First-principles data

Sc2CuS3Se (P-6m2), +1.5% uniaxial strain along [11-20], other dimensions held by LDA => D(E) averaged from about 0.2 eV below to about 0.2 eV above E_F 0.437 states/eV per atom, largest atomic spin magnetic moment 0.000 Bohr magnetons, E_strain 1.930 meV atom⁻¹, uniaxial normal stress (compression negative) 1.971 GPa
tetragonal Al2CoRu (P4/mmm), lattice parameters set to RuRhAl2 values by r2SCAN+rVV10 => D(E) averaged from about 0.2 eV below to about 0.2 eV above E_F 0.535 states/eV per atom, mean Fermi velocity ⟨v_F⟩ 4.271 10⁵ m/s, spin polarisation in the vicinity of the Fermi level -35.07 %, largest atomic spin magnetic moment 0.535 Bohr magnetons